Computed values

C$_4$H$_6$PtS$_6$ (space group P2$_1$/c); r2SCAN+rVV10; energy separation ΔE to the next valence band 0.00 eV